DFT results

compound & space group & case & functional & remark & surface formation energy [J m-2] \\
\hline
Sr$_{2}$Sb$_{2}$O$_{7}$ weberite(100) slab & - & - & r2SCAN & may be polar & 1.47 \\
Al$_{8}$Cu$_{4}$Nd & I4/mmm & (110) slab & r2SCAN & - & 1.41 \\
TaW$_{15}$B$_{16}$(331) slab & C2, no. 5 & - & r2SCAN & - & 2.63 \\
Ba$_{24}$Zr$_{5}$ReO$_{36}$(10$\bar{1}$0) slab & P$\bar{3}$, no. 147 & - & r2SCAN & - & 0.82 \\
Sc$_{2}$CoIr$_{5}$B$_{2}$(001) slab & P4/mbm, no. 127 & - & r2SCAN & - & 2.74 \\
tetragonal CsPb$_{2}$Cl$_{5}$(213) slab & I4/mcm, no. 140 & - & r2SCAN+rVV10 & - & 0.31 \\
Y$_{6}$FeBi$_{2}$(21$\bar{3}$0) slab & P$\bar{6}$2m, no. 189 & - & r2SCAN & - & 0.90 \\
kagome Fe$_{3}$Sn$_{2}$(01$\bar{1}$2) slab & - & - & r2SCAN & perhaps lowered by a distortion & 1.12 \\
Mg2Rh3Bi & P-3m1 & (01-12) surface & r2SCAN & - & 1.21 \\
Nb$_{3}$Mo$_{3}$Al$_{2}$(13$\bar{4}$1) slab & R32, no. 155 & - & r2SCAN & - & 2.66 \\
AgZnGaTe$_{3}$(310) slab & C222$_{1}$, no. 20 & - & r2SCAN & - & 0.29 \\
Nb$_{4}$ZnGaC$_{2}$(10$\bar{1}$0) slab & P$\bar{6}$m2, no. 187 & - & r2SCAN & - & 2.04 \\